Calculated properties

| Crystal | Space group | Case | Method | Calculated band gap [eV] | experiment |
|---|---|---|---|---|---|
| orthorhombic CuSbS2 | Pnma, no. 62 | - | HSEsol | 1.44 | band gap 1.5 eV (direct, p-type) |
| monoclinic ordered HgSe0.2Te0.8 | Cm, no. 8 | - | HSEsol | 0.00 | - |
| orthorhombic PdBa2O3(010) slab | Immm, no. 71 | 6.2 Å film | DFT (PBE) | 0.00 | - |
| monoclinic TaAlTe4 | P2/m, no. 10 | two-dimensional (2D) nanosheet, 2 layers | PBE+D3(BJ) | 0.00 | - |